| Formula | Symmetry | Case | Functional | Remark | Result |
|---|---|---|---|---|---|
| fourth transition state in the aqueous cleavage of the Ge-Ge bond of GeH2(OH)-GeH3 (a cluster model of germanium) by F⁻ | - | 3 further explicit waters, etchant at 1 mol/L, associative path; at this point: H transfer | ωB97M-V/SMD//B3LYP-D4 | - | intrinsic atomic orbital charge on the central Ge 1.19 e; intrinsic atomic orbital charge on the leaving Ge -0.10 e |
| Ni2Mo3N | P4132, no. 213 | r2SCAN structure | DFT-HSE06 | - | product ρλ of resistivity and mean free path (constant mean free path) 42.6 ×10⁻¹⁶ Ω m² |
| amorphous InGaZnO_x (In/Ga/Zn molar ratio 5/1/6) | - | Zn atom (bonded to 4 O; 1.91 Å from the defect) at an O vacancy (charge +2; the missing O was bonded to 2 In and 2 Zn; nearest metals Zn at 1.9 Å, In at 2.2 Å, In at 2.3 Å, Zn at 2.6 Å and Ga at 3.2 Å) | HSE06 on r2SCAN geometries | such values missed their lab check; a learned potential made the glass | quadrupole coupling C_Q of ⁶⁷Zn 19.2 MHz |
| the reaction MoNCl* → MoN* + Cl* on Mo/N-terminated β-Mo2N(001) | - | - | RPBE//rev-vdW-DF2 | this method puts whole depositions too far uphill | reaction energy (each species adsorbed separately) 0.86 eV |
| Zn/Si co-doped zinc-blende GaN (4.17% Zn and 4.17% Si, as fractions of cation sites) | - | stress-free, one quasi-random Ga44Zn2Si2N48 cell | DFT-r2SCAN | not checked against measurements | lattice constant a 4.488 Å |
| two-atom system of uncharged Ga and Rb in free space | - | lowest electronic state found, head-on collision, by centre-of-mass energy | scalar-relativistic LDA | not checked against measurements | distance of closest approach (at 1000 eV) 0.606 Å; distance of closest approach (at 3000 eV) 0.4218 Å |
| gaseous SnCl4(NHMe2)⁺ | - | doublet, in loosely held pieces, cation of: tetrachloro(dimethylamine)tin | ωB97X-D3(BJ) | - | zero-point energy 2.634 eV |
| elementary step Ta(NH2)I3* → Ta(NH2)I2* + I* on the N-terminated (10-11) surface of ε-phase TaN | - | - | r2SCAN+rVV10//rev-vdW-DF2 | this method puts whole depositions too far uphill | reaction energy (each species adsorbed separately) -0.53 eV |
| amorphous SiO2 with 4.1 OH per 100 Å² of surface | - | reaction C4H7O2* + H* → C3H8 + CO2* at a full inhibitor layer of butanoic acid (bound by nPrCOOH + OH* → C4H7O2* + H2O; 3.4 per nm²), 1.45 nm² cell | rev-vdW-DF2//r2SCAN+rVV10 | r2SCAN+rVV10 missed its lab check on layers' densities and losses; a higher saddle may lie on the way; one patch of a glass that a learned potential made; the slab has a lower form | activation barrier 3.42 eV |
| clean Ge(001)-2×1, strained by −1.5% in its plane | - | reaction Si2H6(g) → Si2H5* + H* (dissociative adsorption) at the two atoms of one dimer (bare Ge and bare Ge), 2.48 nm² cell | transition-state theory on RPBE//r2SCAN+rVV10 | r2SCAN+rVV10 missed its lab check on barriers | log10 of the rate of crossing the barrier in s⁻¹ (from the gas at 1 Torr, per free site, 300 °C) -5.8; log10 of the rate of crossing the barrier in s⁻¹ (from the gas at 1 Torr, per free site, 400 °C) -4.7; log10 of the rate of crossing the barrier in s⁻¹ (from the gas at 1 Torr, per free site, 500 °C) -3.9 |
| 2×1 reconstruction of the clean Si(001) surface | - | reaction PH3(g) → PH2* + H* (dissociative adsorption; PH2 goes to the Si atom and H to the As atom) at the two atoms of one dimer (bare Si and bare As), 2.36 nm² cell | transition-state theory on RPBE//r2SCAN+rVV10 | r2SCAN+rVV10 missed its lab check on barriers; a higher saddle may lie on the way; the adsorbed state is at another site | log10 of the rate constant of crossing the barrier in s⁻¹ (from the adsorbed state, 400 °C) 4.1; log10 of the rate constant of crossing the barrier in s⁻¹ (from the adsorbed state, 600 °C) 6.0; log10 of the rate constant of crossing the barrier in s⁻¹ (from the adsorbed state, 800 °C) 7.3; log10 of the rate constant of crossing the barrier in s⁻¹ (from the adsorbed state, 1000 °C) 8.1 |
| HfZrO4 (hafnium zirconate) | Pc, no. 7 | point defect V_Hf, polar orthorhombic phase, Hf and Zr in alternate (001) planes, charge -3, spin 1/2, about C1 symmetry, nucleus: O with 1 Hf at 2.11 Å, 1 Zr at 2.14 Å and 1 O at 2.20 Å, with the most spin | r2SCAN on HSE06 geometries | this charge is never the stable one | quadrupole coupling eQVzz/h of ¹⁷O -12.6 MHz; net spin on the atom (in its Voronoi cell) 0.769 electrons |
| amorphous TiO2 with 4.1 OH per 100 Å² of surface | - | reaction O-H* + Ru(EtCp)(dmpd) → O-Ru(dmpd)* + EtCpH (Ru(EtCp)(dmpd) = (2,4-dimethylpentadienyl)(ethylcyclopentadienyl)ruthenium), 1.46 nm² cell, gas at 10 Pa | transition-state theory on rev-vdW-DF2//r2SCAN+rVV10 | this method missed its lab check on sticking probabilities; one patch of a glass that a learned potential made; with estimated vibrations | log10 of the rate constant of the reaction from the adsorbed state in s⁻¹ (250 °C) -3.1 |
| amorphous InGaZnO_x (In/Ga/Zn molar ratio 10/1/1) | - | O atom (of a hydroxyl; neighbours In at 2.15 Å (which has 5 O), In at 2.17 Å (6 O), In at 2.35 Å (5 O); H at 0.986 Å; 0.99 Å from the defect) at interstitial H (charge -1; as a hydroxyl; nearest metals In at 2.4 Å, In at 2.5 Å, In at 2.6 Å, In at 2.7 Å and In at 2.9 Å) | LAK on r2SCAN geometries | such values missed their lab check; a learned potential made the glass; the structure isn't a minimum in HSE06; it may ionize in a larger cell; metals trap two of the electrons, and in HSE06 such forms are almost never as stable as charge +1; includes a lasting rearrangement of the glass | quadrupole coupling C_Q of ¹⁷O -5.54 MHz; field-gradient asymmetry η 0.25 |
| TiSi2 (titanium disilicide) | Fddd, no. 70 | self-supporting film (orientation (001), thickness 1.07 nm), with a the shortest axis and c the longest, 5 atomic layers, with 5.1 O atoms/nm² adsorbed in an ordered layer on the top face, 300 K, current along [1-10] | PBEsol on rescaled r2SCAN geometries | not checked against measurements; for the clean film: functionals differ widely on its moments | ratio to the clean film's ballistic conductance (along the same crystal direction) 1.11 |
| reaction in which H2O2 in water oxidizes the germanium–silicon bond of the SiGe model cluster GeH(SiH3)2-SiH3 | - | 3 further explicit waters, etchant at 1 mol/L, one-step oxidation | r2SCAN-D4/SMD//B3LYP-D4 | this method missed its lab check; the change with temperature is unreliable; ωB97M-V's barriers for Ge and SiGe are far above those from measured etch rates | log10 of the Eyring rate per bond in s⁻¹ (80 °C, 1 mol/L of etchant) -1.8 |